* trigonal CdZn₅S₄Se₂ [P3m1, trigonal], +1.12% shear strain between [11-20] and [1-100]: DFT-HSE06 mean distance to the nearest neighbour 2.390 Å, shortest distance from Cd to its first shell of neighbours 2.529 Å, longest distance from Cd to its first shell of neighbours 2.574 Å
* monoclinic niobium cadmium chloride Nb₂CdCl₆ [C2/m, monoclinic]: rVV10 formation energy -1.26 eV per atom
* hexagonal intermetallic SrNi₂Zn₃ [P6/mmm, hexagonal]: WC formation energy -0.24 eV per atom
* Ba4ZnCd [Cmmm], -4.5% biaxial strain in the (001) plane: DFT-PBEsol density of states within about 0.2 eV of the Fermi level 1.058 states/eV per atom, energy relative to the unstrained cell 19.26 meV/atom, mean in-plane stress, positive in tension -1.768 GPa